crystal & case & theory & remark & result \\
\hline
free pair of neutral germanium and tungsten atoms & lowest electronic state found, relative to the separate atoms & scalar-relativistic CCSD(T) & not checked against measurements & interaction energy (0.9 Å apart) 284.5 eV \\
free pair of neutral magnesium and barium atoms & lowest electronic state found, relative to the separate atoms & scalar-relativistic r²SCAN & not checked against measurements & interaction energy (0.2 Å apart) 11530.7 eV; interaction energy (0.25 Å apart) 7121.1 eV; interaction energy (0.3 Å apart) 4740.9 eV; interaction energy (0.35 Å apart) 3272.5 eV; interaction energy (0.4 Å apart) 2303.3 eV; interaction energy (0.45 Å apart) 1667.3 eV \\
free pair of neutral titanium and nickel atoms & lowest electronic state found, relative to the separate atoms & scalar-relativistic ωB97M-V & not checked against measurements & interaction energy (1.1 Å apart) 35.80 eV; interaction energy (1.2 Å apart) 20.41 eV; interaction energy (1.3 Å apart) 11.27 eV; interaction energy (1.4 Å apart) 5.965 eV; interaction energy (1.5 Å apart) 2.943 eV; interaction energy (1.6 Å apart) 1.227 eV \\
free pair of neutral fluorine and antimony atoms & lowest electronic state found, relative to the separate atoms & scalar-relativistic r²SCAN & not checked against measurements & interaction energy (1.8 Å apart) -4.063 eV \\
free pair of neutral aluminum and indium atoms & lowest electronic state found, relative to the separate atoms & scalar-relativistic MP2 & not checked against measurements & interaction energy (0.5 Å apart) 1201.0 eV; interaction energy (0.6 Å apart) 692.7 eV; interaction energy (0.7 Å apart) 429.2 eV; interaction energy (0.8 Å apart) 274.2 eV; interaction energy (0.9 Å apart) 170.2 eV; interaction energy (1 Å apart) 106.5 eV \\
free pair of neutral oxygen and molybdenum atoms & lowest electronic state found, relative to the separate atoms & scalar-relativistic ωB97M-V & not checked against measurements & interaction energy (0.15 Å apart) 11009.6 eV; interaction energy (0.2 Å apart) 6470.7 eV; interaction energy (0.25 Å apart) 4068.7 eV; interaction energy (0.3 Å apart) 2658.8 eV; interaction energy (0.35 Å apart) 1804.3 eV; interaction energy (0.4 Å apart) 1270.0 eV \\
free pair of neutral arsenic and lutetium atoms & lowest electronic state found, relative to the separate atoms & scalar-relativistic LDA & not checked against measurements & interaction energy (1.4 Å apart) 28.06 eV; interaction energy (1.5 Å apart) 17.33 eV; interaction energy (1.6 Å apart) 10.18 eV; interaction energy (1.8 Å apart) 1.795 eV; interaction energy (2 Å apart) -2.081 eV; interaction energy (2.2 Å apart) -3.563 eV \\
an isolated pair of neutral Si and Ca atoms & lowest electronic state found, relative to the separate atoms & scalar-relativistic Hartree-Fock & not checked against measurements & interaction energy (1 Å apart) 84.84 eV; interaction energy (1.1 Å apart) 56.27 eV; interaction energy (1.2 Å apart) 37.79 eV; interaction energy (1.3 Å apart) 25.95 eV; interaction energy (1.4 Å apart) 18.33 eV; interaction energy (1.5 Å apart) 13.37 eV \\